Rb4I3BrF4 (Amm2), +1.5% uniaxial strain along [001]; r²SCAN+D3(BJ)-ATM; strain energy 1.060 meV per atom; applied uniaxial stress (σ > 0 for tension) 0.765 GPa
ordered Ga0.5Al0.5P (P-4m2, #115), (001) plane strained biaxially by +1%, remaining dimensions unchanged; PET-OMAD-S (machine-learned potential); strain energy 2.236 meV per atom; ⟨σ_∥⟩ (tension positive) 1.730 GPa
BiSbAlS4Br (Cm, #8), (001) biaxial strain, ε = -2.4%; rVV10; strain energy 7.498 meV per atom; ⟨σ_∥⟩ (tension positive) -2.079 GPa
chalcopyrite AlCuSe2 (I-42d, #122), (100) plane strained biaxially by +2%, remaining dimensions unchanged; SevenNet-0 (machine-learned potential); strain energy 7.365 meV per atom; ⟨σ_∥⟩ (tension positive) 2.547 GPa
ordered Ge0.25Si0.75 (P-6m2, #187), (0001) plane strained biaxially by -3%, remaining dimensions unchanged; DFT (LDA); strain energy 28.59 meV per atom; ⟨σ_∥⟩ (tension positive) -7.979 GPa
Zn3CdSe3Te (Pmm2, #25), [010] axis strained uniaxially by +2.4%; PET-OMat-S (machine-learned potential); strain energy 2.797 meV per atom; applied uniaxial stress (σ > 0 for tension) 1.404 GPa
scheelite-type MoSrO4, (100) biaxial strain, ε = +1.5%; r²SCAN+rVV10; strain energy 2.192 meV per atom; ⟨σ_∥⟩ (tension positive) 1.612 GPa
Ag2Cs3Cl2Br3 (I4/mmm, #139), [110] axis strained uniaxially by -1%; DFT-PBEsol; strain energy 0.396 meV per atom; applied uniaxial stress (σ > 0 for tension) -0.363 GPa
Ga3InP3Sb (P3m1, #156), (11-20) plane strained biaxially by +1.6%, remaining dimensions unchanged; DFT (LDA); strain energy 6.178 meV per atom; ⟨σ_∥⟩ (tension positive) 2.633 GPa
InSbS3 (Cmc21, #36), [010] axis strained uniaxially by -2.4%; r²SCAN+D3(BJ); strain energy 1.767 meV per atom; applied uniaxial stress (σ > 0 for tension) -1.054 GPa
Hg4MgS4Se (R3m, #160), (0001) plane strained biaxially by +1.6%, remaining dimensions unchanged; DFT-r2SCAN; strain energy 5.254 meV per atom; ⟨σ_∥⟩ (tension positive) 1.949 GPa
Ga2Te5 (I4/m), +2.4% shear strain between [001] and [110]; DFT-PBEsol; strain energy 0.952 meV per atom; shearing stress (τ) 0.422 GPa